{"formula": "NiAs-type TiSb", "sg": "P63/mmc", "case": "+3% uniaxial strain along [0001]", "xc": "PET-OMat-S (machine-learned potential)", "strain energy [meV per atom]": 4.068, "uniaxial stress (tension positive) [GPa]": 1.859}
{"formula": "TiNbAlC", "sg": "P-3m1", "case": "uniaxial strain ε = +1.2% along [1-100]", "xc": "GGA-PBEsol", "strain energy [meV per atom]": 1.757, "uniaxial stress (tension positive) [GPa]": 3.396}
{"formula": "Mg2GeSiN4", "sg": "P21", "case": "-1% biaxial strain in the (010) plane", "xc": "PET-OMAD-S (machine-learned potential)", "strain energy [meV per atom]": 2.422, "mean biaxial stress (tension positive) [GPa]": -3.587}
{"formula": "NbCrN2", "sg": "Pmm2", "case": "+1.2% uniaxial strain along [001]", "xc": "CHGNet 0.3.0 (machine-learned potential)", "strain energy [meV per atom]": 0.926, "uniaxial stress (tension positive) [GPa]": 2.355}
{"formula": "BaSr2Cl6", "sg": "P-6", "case": "(0001) plane strained biaxially by -4.5%, remaining dimensions unchanged", "xc": "PET-OMat-S (machine-learned potential)", "strain energy [meV per atom]": 34.36, "mean biaxial stress (tension positive) [GPa]": -4.963}
{"formula": "Hf2TiNbN4", "sg": "R3m", "case": "(0001) plane strained biaxially by +2%, remaining dimensions unchanged", "xc": "GGA-PBEsol", "remark": "doubtful", "strain energy [meV per atom]": 16.75}
{"formula": "ordered In0.5Ga0.5As", "sg": "Cm", "case": "uniaxial strain ε = +1.6% along [010]", "xc": "GGA-PBEsol", "strain energy [meV per atom]": 1.437, "uniaxial stress (tension positive) [GPa]": 1.232}
{"formula": "CuAu-ordered GaP0.5As0.5", "sg": "P-4m2", "case": "+1.6% equibiaxial strain in (001)", "xc": "MACE-MPA-0 (machine-learned potential)", "strain energy [meV per atom]": 4.113, "mean biaxial stress (tension positive) [GPa]": 1.804}